Computed values

| Compound | Space group | Functional | Result |
|---|---|---|---|
| Au4InSn2Bi | I4/mmm | r²SCAN | occupation n_6p per Bi atom 3.2; centre of gravity of the occupied Bi 6p states with respect to the Fermi energy -3.30 eV |
| LaScAu4Zn2 | R-3m | r²SCAN | occupation n_5d per Au atom 9.6; centre of gravity of the occupied Au 5d states with respect to the Fermi energy -5.00 eV; occupation n_3d per Zn atom 10; centre of gravity of the occupied Zn 3d states with respect to the Fermi energy -7.57 eV |
| rhombohedral ordered Ag<sub>3</sub>Ga<sub>0.5</sub>Al<sub>0.5</sub> | No. 148 | r²SCAN | occupation n_4d per Ag atom 9.8; centre of gravity of the occupied Ag 4d states with respect to the Fermi energy -5.02 eV; occupation n_4s per Ga atom 1.5; centre of gravity of the occupied Ga 4s states with respect to the Fermi energy -6.17 eV; occupation n_4p per Ga atom 2.5; centre of gravity of the occupied Ga 4p states with respect to the Fermi energy -3.10 eV |
| tetragonal Ga<sub>4</sub>IrRh<sub>3</sub> | No. 123 | r²SCAN | occupation n_4d per Rh atom 8.4; centre of gravity of the occupied Rh 4d states with respect to the Fermi energy -3.30 eV; occupation n_5d per Ir atom 8.1; centre of gravity of the occupied Ir 5d states with respect to the Fermi energy -3.63 eV; occupation n_4s per Ga atom 1.0; centre of gravity of the occupied Ga 4s states with respect to the Fermi energy -8.44 eV |
| orthorhombic NiMnY<sub>2</sub>Ge<sub>4</sub> | No. 38 | r²SCAN | occupation n_4s per Ge atom 1.4; centre of gravity of the occupied Ge 4s states with respect to the Fermi energy -9.22 eV; occupation n_4p per Ge atom 3.0; centre of gravity of the occupied Ge 4p states with respect to the Fermi energy -3.56 eV |
| CaZrCl6 | C2/m | r2SCAN+rVV10 | occupation n_4d per Zr atom 2.4; occupation n_3p per Cl atom 5.5; occupied Cl 3p band centre relative to the VBM -1.41 eV |
| C4H2N3S2 | P-1 | r2SCAN+rVV10 | occupation n_2p per C atom 2.4; occupied C 2p band centre relative to the VBM -6.68 eV; occupation n_1s per H atom 0.6; occupied H 1s band centre relative to the VBM -7.17 eV; occupation n_2p per N atom 3.3; occupied N 2p band centre relative to the VBM -4.89 eV |
| AuIr(SO4)2 | C2/m | r²SCAN | occupation n_2p per O atom 4.7; occupied O 2p band centre relative to the VBM -5.37 eV |
| Rb2ThI2Cl4 | I4/mmm | r2SCAN+rVV10 | occupation n_4p per Rb atom 6.0; occupied Rb 4p band centre relative to the VBM -9.61 eV; occupation n_6d per Th atom 2.2; occupation n_5f per Th atom 0.7; occupied Th 5f band centre relative to the VBM -1.13 eV; occupation n_5p per I atom 5.4 |
| monoclinic ThTl<sub>2</sub>Br<sub>4</sub>Cl<sub>2</sub> | No. 12 | r2SCAN+rVV10 | occupation n_6s per Tl atom 2.0; occupied Tl 6s band centre relative to the VBM -3.06 eV; occupation n_6p per Tl atom 0.7; occupation n_6d per Th atom 2.1; occupation n_5f per Th atom 0.6; occupied Th 5f band centre relative to the VBM -0.87 eV |
| cubic InCu<sub>6</sub>O<sub>8</sub> | No. 225 | r²SCAN | occupation n_3d per Cu atom 9.2; centre of gravity of the occupied Cu 3d states with respect to the Fermi energy -3.04 eV; occupation n_5s per In atom 0.6; centre of gravity of the occupied In 5s states with respect to the Fermi energy -5.61 eV; occupation n_5p per In atom 0.7; centre of gravity of the occupied In 5p states with respect to the Fermi energy -4.51 eV |
| hexagonal AgGdGe | No. 189 | r²SCAN | occupation n_5d per Gd atom 2.2; centre of gravity of the occupied Gd 5d states with respect to the Fermi energy -2.52 eV; occupation n_4f per Gd atom 7.0; centre of gravity of the occupied Gd 4f states with respect to the Fermi energy -5.50 eV; occupation n_4d per Ag atom 9.7; centre of gravity of the occupied Ag 4d states with respect to the Fermi energy -5.13 eV |
| ZnGa4Sn | C2/m | r²SCAN | occupation n_5s per Sn atom 1.5; centre of gravity of the occupied Sn 5s states with respect to the Fermi energy -6.37 eV; occupation n_5p per Sn atom 2.2; centre of gravity of the occupied Sn 5p states with respect to the Fermi energy -3.34 eV |
| orthorhombic Yb<sub>3</sub>O<sub>4</sub>Br | No. 63 | r²SCAN | occupation n_4p per Br atom 5.3; occupied Br 4p band centre relative to the VBM -2.43 eV |
| trigonal TiNpAgO<sub>6</sub> | No. 163 | r²SCAN | occupation n_3d per Ti atom 1.9; occupied Ti 3d band centre relative to the VBM -3.76 eV; occupation n_2p per O atom 4.6; occupied O 2p band centre relative to the VBM -3.29 eV |
| monoclinic Pd<sub>2</sub>CuBr<sub>6</sub> | No. 15 | r2SCAN+U+rVV10 | occupation n_3d per Cu atom 9.6; occupied Cu 3d band centre relative to the VBM -3.30 eV; occupation n_4d per Pd atom 8.9; occupied Pd 4d band centre relative to the VBM -2.06 eV; occupation n_4p per Br atom 5.3; occupied Br 4p band centre relative to the VBM -2.73 eV |